According to DFT (r2SCAN), KCaZrBiO<sub>6</sub> (space group F-43m) (on the lattice of KCaZrNbO6) (remark: doubtful) has a directionally averaged hole effective mass (harmonic mean) of 1.343 mₑ.

According to DFT (PBEsol), CaZn<sub>3</sub>O<sub>4</sub> (space group R3m) has a directionally averaged hole effective mass (harmonic mean) of 0.998 mₑ.

At the DFT (PBEsol) level, HfZrTi<sub>2</sub>O<sub>8</sub> (space group Pm) (-1% uniaxial strain along [001]) (remark: doubtful) shows a directionally averaged hole effective mass (harmonic mean) of 2.646 mₑ.

According to PBE+D3(BJ), defect chalcopyrite ZnIn<sub>2</sub>Te<sub>4</sub> (at 6 GPa) has a directionally averaged hole effective mass (harmonic mean) of 0.150 mₑ.